Computed values

## Al4Cu2Ca3 in C2/m
r2SCAN meta-GGA results
bulk modulus: 53 GPa

## GaCa4N in Cmcm
r2SCAN+rVV10 results
states at the Fermi level per eV per atom of its element (Ca 3d): 0.32
states at the Fermi level per eV per atom of its element (Ga 4s): 0.011
states at the Fermi level per eV per atom of its element (Ga 4p): 0.88
states at the Fermi level per eV per atom of its element (N 2p): 0.033

## Ir3Ru4 in P6_3/m
r2SCAN meta-GGA results
states at Fermi level with spin-orbit coupling: 0.79 per eV per atom
cohesive energy with spin-orbit coupling: 6.27 eV/atom

## Ga5PdY3 in P-62m
r2SCAN meta-GGA results
reflectance (450 nm): 55 %
reflectance (550 nm): 56 %
reflectance (633 nm): 57 %
reflectance (650 nm): 58 %

## La2Au3InGe4 in P-4m2
r2SCAN meta-GGA results
states at the Fermi level per eV per atom of its element (Ge 4p): 0.30

## Au3Pt2La4 in P-3m1
r2SCAN meta-GGA results
shear modulus: 18.9 GPa
Young's modulus: 52.1 GPa
Poisson ratio: 0.38
density: 11.5 g/cm³
hydrostatic bulk modulus: 62.3 GPa
universal anisotropy index: 1.2

## LiBaLaSe3 in Cmcm
r2SCAN+rVV10 results
energy above hull: 0.0 meV/atom
cohesive energy: 4.84 eV/atom
density: 5.05 g/cm³

## Zn4RuTi in F-43m
r2SCAN meta-GGA results
mean Bader basin volume (Ti): 10.8 Å³
mean Bader basin volume (Ru): 19.9 Å³
mean Bader basin volume (Zn): 12.7 Å³